Calculated properties

ωB97M-V/C-PCM//B3LYP-D4 predicts that the aqueous oxidation of the Si-C bond of Si(OH)F2-CH3 (a cluster model of a low-k organosilicate) by H2O2 with F⁻ (3 further explicit waters, etchant at 1 mol/L, its parts already together, multistep oxidation) (remark: this method missed its lab check; the change with temperature is unreliable; probably too high, as this functional overestimates saddles with a long O-O bond) has a log10 of the Eyring rate per bond in s⁻¹ (80 °C, 1 mol/L of preassociated etchant) of -7.7. DLPNO-CCSD(T)/CBS//B3LYP-D4 plus ωB97M-V/SMD solvation predicts that the aqueous cleavage of the Si-O bond of Si(CH3)(OH)2-OSiH3 (a cluster model of a low-k organosilicate) by acid hydrolysis with H3O⁺ (1 further explicit water, etchant at 1 mol/L, associative path) (remark: this method missed its lab check; the change with temperature is unreliable; with so few waters the barrier may be far off) has a log10 of the Eyring rate per bond in s⁻¹ (80 °C, 1 mol/L of etchant) of -0.4 and a log10 of the Eyring rate per bond in s⁻¹ (160 °C, 1 mol/L of etchant) of 0.7. LC-ωPBE-D3(BJ)/SMD//B3LYP-D4 gives the aqueous oxidation of the Si-Sb bond of SiH2(OH)-SbH2 (a cluster model of antimony-doped silicon) by H2O2 with HCl (nonconcerted oxidation, 3 additional explicit H₂O, 1 M preformed etchant complex) (remark: this method missed its lab check; the change with temperature is unreliable) a log10 of the Eyring rate per bond in s⁻¹ (80 °C, 1 mol/L of preassociated etchant) of -5.3. LC-ωPBE-D3(BJ)/SMD//B3LYP-D4 predicts that Si-O bond breaking by H$_{3}$PO$_{4}$(aq) in SiO$_{2}$ modeled as a Si(OH)$_{2}$F-OSi(OH)$_{3}$ cluster (with 2 extra explicit water molecules and 1 M etchant, via an associative route) (remark: this method missed its lab check; the change with temperature is unreliable) has a log10 of the Eyring rate per bond in s⁻¹ (80 °C, 1 mol/L of etchant) of 4.4 and a log10 of the Eyring rate per bond in s⁻¹ (160 °C, 1 mol/L of etchant) of 3.9. PBE0-D3(BJ)/SMD//B3LYP-D4 gives the aqueous cleavage of the Hf-N bond of HfF3-NH2 (a cluster model of the oxidised surface of a nitride of Hf) by H3PO4 (3 further explicit waters, etchant at 1 mol/L, a path on which the metal first binds the new group) (remark: this method missed its lab check; the change with temperature is unreliable; the metal has fewer neighbors than in many solids, so may react far more easily than its film; the metal may hold too few waters; ωB97M-V's barriers on metals are below measured ones) a log10 of the Eyring rate per bond in s⁻¹ (80 °C, 1 mol/L of etchant) of 4.5 and a log10 of the Eyring rate per bond in s⁻¹ (160 °C, 1 mol/L of etchant) of 5.9. ωB97M-V/SMD//B3LYP-D4 gives the aqueous cleavage of the Ti-N bond of Ti(NH2)3-NHTi(NH2)3 (a cluster model of a nitrogen-rich nitride of Ti) by HF2⁻ (3 additional explicit waters, etchant concentration 1 mol/L, via initial coordination of the entering group to the metal) (remark: this method missed its lab check; rough, as its top isn't a saddle; the metal has fewer neighbors than in many solids, so may react far more easily than its film; the metal may hold too few waters; ωB97M-V's barriers on metals are below measured ones; forms with a further bridge, which can be much lower, were left out) a log10 of the Eyring rate per bond in s⁻¹ (25 °C, 1 mol/L of etchant) of 5.5. LC-ωPBE-D3(BJ)/SMD//B3LYP-D4 gives H$_{3}$O⁺-assisted hydrolysis of the Zr–N bond of ZrF$_{3}$-NHZr(OH)$_{3}$ (a model cluster for the oxidized zirconium nitride surface) in water (1 M etchant, +3 explicit H2O, hydrolytic cleavage) (remark: this method missed its lab check; the change with temperature is unreliable; the metal has fewer neighbors than in many solids, so may react far more easily than its film; the metal may hold too few waters; ωB97M-V's barriers on metals are below measured ones; forms with a further bridge, which can be much lower, were left out) a log10 of the Eyring rate per bond in s⁻¹ (80 °C, 1 mol/L of etchant) of 2.8 and a log10 of the Eyring rate per bond in s⁻¹ (160 °C, 1 mol/L of etchant) of 4.8. PBE0-D3(BJ)/SMD//B3LYP-D4 predicts that Sn–N bond cleavage in Sn(OH)$_{3}$-NHSn(OH)$_{3}$ (a cluster model of the oxidized tin nitride surface) by F⁻ in aqueous solution (3 additional explicit waters, etchant concentration 1 mol/L, via initial coordination of the entering group to the metal) (remark: this method missed its lab check; the metal has fewer neighbors than in many solids, so may react far more easily than its film; the metal may hold too few waters; ωB97M-V's barriers on metals are below measured ones; forms with a further bridge, which can be much lower, were left out) has a log10 of the Eyring rate per bond in s⁻¹ (25 °C, 1 mol/L of etchant) of 1.5. LC-ωPBE-D3(BJ)/SMD//B3LYP-D4 gives the aqueous reaction SiF$_{3}$-NHSiH$_{3}$ + OH⁻ (Si–N scission, SiN_x cluster model) (+1 explicit H2O, [etchant] = 1 M, associative route) (remark: this method missed its lab check; the change with temperature is unreliable; with so few waters the barrier may be far off; ωB97M-V's Si-N barriers are far below those from measured etch rates) a log10 of the Eyring rate per bond in s⁻¹ (80 °C, 1 mol/L of etchant) of 2.2. ωB97M-V/SMD//B3LYP-D4 predicts that H$_{3}$PO$_{4}$-assisted hydrolysis of the Si–O bond in the SiO$_{2}$ cluster model Si(OH)$_{3}$-OSiH$_{3}$ in aqueous solution (with 3 extra explicit water molecules and 1 M etchant, via an associative route) (remark: this method missed its lab check; the change with temperature is unreliable) has a log10 of the Eyring rate per bond in s⁻¹ (80 °C, 1 mol/L of etchant) of -1.2 and a log10 of the Eyring rate per bond in s⁻¹ (160 °C, 1 mol/L of etchant) of -0.7. r2SCAN-D4/SMD//B3LYP-D4 gives the Si–H bond of SiH$_{2}$(GeH$_{3}$)–H, a SiGe cluster model, cleaved by acid hydrolysis with H$_{3}$O⁺ in water (3 extra explicit H2O, [etchant] = 1 M, direct route, no adduct) (remark: this method missed its lab check; the change with temperature is unreliable; probably too high, as the hydronium must stay beside the bond) a log10 of the Eyring rate per bond in s⁻¹ (80 °C, 1 mol/L of etchant) of -6.2 and a log10 of the Eyring rate per bond in s⁻¹ (160 °C, 1 mol/L of etchant) of -4.3. LC-ωPBE-D3(BJ)/SMD//B3LYP-D4 gives water-induced Al–N bond scission in aqueous AlCl2(H2O)-NHAl(OH)2(H2O) (a molecular model of AlN) (extra explicit H2O: 3, medium: pure water, reaction: hydrolysis) (remark: this method missed its lab check; the change with temperature is unreliable; the metal has fewer neighbors than in many solids, so may react far more easily than its film; the metal may hold too few waters; ωB97M-V's barriers on metals are below measured ones; forms with a further bridge, which can be much lower, were left out) a log10 of the Eyring rate per bond in s⁻¹ (80 °C, in pure water) of 3.1 and a log10 of the Eyring rate per bond in s⁻¹ (160 °C, in pure water) of 4.3. r2SCAN-D4/SMD//B3LYP-D4 gives the reaction in which HO$_{2}$⁻ in water oxidizes the silicon–silicon bond of the Si model cluster SiH$_{2}$(SiH$_{3}$)-SiH$_{3}$ (cluster-continuum, 1 added explicit waters, etchant at 1 M, stepwise oxidative path) (remark: this method missed its lab check; the change with temperature is unreliable; with so few waters the barrier may be far off) a log10 of the Eyring rate per bond in s⁻¹ (80 °C, 1 mol/L of etchant) of 7.8. PBE0-D3(BJ)/SMD//B3LYP-D4 gives Zr-O bond breaking by HF(aq) in ZrO$_{2}$ modeled as a Zr(OH)$_{3}$-OZr(OH)$_{3}$ cluster (2 additional explicit waters, etchant concentration 1 mol/L, via initial coordination of the entering group to the metal) (remark: this method missed its lab check; the change with temperature is unreliable; the metal has fewer neighbors than in many solids, so may react far more easily than its film; the metal may hold too few waters; ωB97M-V's barriers on metals are below measured ones; forms with a further bridge, which can be much lower, were left out) a log10 of the Eyring rate per bond in s⁻¹ (80 °C, 1 mol/L of etchant) of 5.4. r2SCAN-D4/SMD//B3LYP-D4 predicts that the aqueous Si(OSiH$_{3}$)(OH)$_{2}$-OSiH$_{3}$ + HF$_{2}$⁻ reaction (Si–O cleavage, SiO$_{2}$ cluster model) (with 6 extra explicit water molecules and 1 M etchant, via an associative route) (remark: this method missed its lab check; the change with temperature is unreliable) has a log10 of the Eyring rate per bond in s⁻¹ (80 °C, 1 mol/L of etchant) of 5.9. PBE0-D3(BJ)/SMD//B3LYP-D4 predicts that Zr-O bond breaking by H$_{3}$PO$_{4}$(aq) in ZrO$_{2}$ modeled as a Zr(OH)$_{2}$F-OZr(OH)$_{3}$ cluster (3 additional explicit waters, etchant concentration 1 mol/L, via initial coordination of the entering group to the metal) (remark: this method missed its lab check; the change with temperature is unreliable; the metal has fewer neighbors than in many solids, so may react far more easily than its film; the metal may hold too few waters; ωB97M-V's barriers on metals are below measured ones; forms with a further bridge, which can be much lower, were left out) has a log10 of the Eyring rate per bond in s⁻¹ (80 °C, 1 mol/L of etchant) of 6.2 and a log10 of the Eyring rate per bond in s⁻¹ (160 °C, 1 mol/L of etchant) of 7.4. LC-ωPBE-D3(BJ)/SMD//B3LYP-D4 predicts that the aqueous cleavage of the Ge-O bond of Ge(SiH3)3-OH (a cluster model of SiGe) by HF (3 further explicit waters, etchant at 1 mol/L, direct path with no adduct) (remark: this method missed its lab check; the change with temperature is unreliable) has a log10 of the Eyring rate per bond in s⁻¹ (80 °C, 1 mol/L of etchant) of 1.4. r2SCAN-D4/SMD//B3LYP-D4 predicts that the aqueous cleavage of the Si-C bond of Si(OSiH3)2(OH)-CH3 (a cluster model of a low-k organosilicate) by water (helped by NH3) (3 further explicit waters, etchant at 1 mol/L, associative path) (remark: this method missed its lab check; the change with temperature is unreliable) has a log10 of the Eyring rate per bond in s⁻¹ (80 °C, 1 mol/L of etchant) of -11.0. PBE0-D3(BJ)/SMD//B3LYP-D4 gives the aqueous cleavage of the Si-O bond of Si(OH)2-O in the ring Si(OH)2O(SiH2O)3 (a cluster model of SiO2) by HF with HCl (3 further explicit waters, etchant at 1 mol/L, its parts already together, associative path) (remark: this method missed its lab check; the change with temperature is unreliable) a log10 of the Eyring rate per bond in s⁻¹ (80 °C, 1 mol/L of preassociated etchant) of 2.3. PBE0-D3(BJ)/SMD//B3LYP-D4 predicts that the aqueous cleavage of the Si-N bond of Si(NH2)3-NH2 (a cluster model of silicon nitride) by OH⁻ (2 further explicit waters, etchant at 1 mol/L, associative path) (remark: this method missed its lab check; the change with temperature is unreliable; ωB97M-V's Si-N barriers are far below those from measured etch rates) has a log10 of the Eyring rate per bond in s⁻¹ (80 °C, 1 mol/L of etchant) of 0.3. ωB97M-V/C-PCM//B3LYP-D4 predicts that aqueous Si–Si hydrolysis of the silicon model cluster SiF$_{3}$–SiH(SiH$_{3}$)$_{2}$ (microsolvated by 3 additional waters, in pure water, associative channel) (remark: this method missed its lab check; the change with temperature is unreliable) has a log10 of the Eyring rate per bond in s⁻¹ (80 °C, in pure water) of -2.5 and a log10 of the Eyring rate per bond in s⁻¹ (160 °C, in pure water) of -1.2. LC-ωPBE-D3(BJ)/SMD//B3LYP-D4 gives water attack on cluster-modeled ScN (Sc(OH)F(H$_{2}$O)-NHSc(OH)$_{2}$(H$_{2}$O)) with Sc-N bond rupture in aqueous solution (3 extra explicit H2O, pure water, hydrolysis reaction) (remark: this method missed its lab check; the change with temperature is unreliable; the metal has fewer neighbors than in many solids, so may react far more easily than its film; the metal may hold too few waters; ωB97M-V's barriers on metals are below measured ones; forms with a further bridge, which can be much lower, were left out) a log10 of the Eyring rate per bond in s⁻¹ (80 °C, in pure water) of 3.9 and a log10 of the Eyring rate per bond in s⁻¹ (160 °C, in pure water) of 4.9. PBE0-D3(BJ)/SMD//B3LYP-D4 gives the aqueous cleavage of the Si-N bond of Si(NH2)F2-NHSiH3 (a cluster model of silicon nitride) by H2F3⁻ (3 further explicit waters, etchant at 1 mol/L, associative path) (remark: this method missed its lab check; the change with temperature is unreliable; another path, with a much lower barrier, may be taken instead; ωB97M-V's Si-N barriers are far below those from measured etch rates) a log10 of the Eyring rate per bond in s⁻¹ (80 °C, 1 mol/L of etchant) of 5.8. r2SCAN-D4/SMD//B3LYP-D4 predicts that the bond-cleaving attack of HF, accompanied by H$_{3}$PO$_{4}$, on the Si–N bond of the Si3N4 cluster model Si(NHSiH$_{3}$)(NH$_{2}$)$_{2}$-NHSiH$_{3}$ in water (3 extra explicit H2O, [preassociated etchant] = 1 M, associative mechanism) (remark: this method missed its lab check; the change with temperature is unreliable; probably overstates the barrier, as another protonated group would leave first; ωB97M-V's Si-N barriers are far below those from measured etch rates) has a log10 of the Eyring rate per bond in s⁻¹ (80 °C, 1 mol/L of preassociated etchant) of 7.2 and a log10 of the Eyring rate per bond in s⁻¹ (160 °C, 1 mol/L of preassociated etchant) of 8.5.